DFT results

gaseous Zr(NH2)3(NMe2) by PBE0-D3(BJ) → shortest Zr–N bond distance between the central atom and a ligand 2.029 angstrom, longest zirconium-nitrogen distance from centre to ligand 2.056 angstrom, IAO atomic charge at the Zr center 1.47 e, Q_Bader of the central Zr 2.46 e
gaseous Zr(NHMe)(NMe2)3 by PBE0-D3(BJ) → shortest Zr–N bond distance between the central atom and a ligand 2.044 angstrom, longest zirconium-nitrogen distance from centre to ligand 2.058 angstrom, IAO atomic charge at the Zr center 1.40 e, Q_Bader of the central Zr 2.40 e